First-principles data

compound & system & functional & remark & result \\
\hline
amorphous SiO2 with 4.1 OH per nm² & band of the O-H stretch of hydrogen-bonded OH bonded to Si (the higher in wavenumber of 2 such; one mode per cell) at the reacting site before the step O-SiHCl2* + H2O → O-SiHCl(OH)* + HCl (earlier: SiHCl3 binds at O-H and loses Cl as HCl), 1.5 nm² cell & rev-vdW-DF2 & not checked against measurements; one small patch, and a learned potential made the glass & infrared intensity (per cell, field normal to the surface) 17 km/mol \\
clean Si(111)-2×2 with adatoms & band of the Si-Si stretch of SiH3 bonded to Si (mixed with the motion of the slab's own bonds; one mode per cell) at the reacting site after the step SiH4(g) → SiH3* + H* (at an adatom and the nearest rest atom (bare Si and bare Si)), cell area 1.5 nm² & PBEsol & not checked against measurements; the product may have lower forms; rough, from few k-points & infrared intensity (per cell, summed over both in-plane directions) 0.0 km/mol \\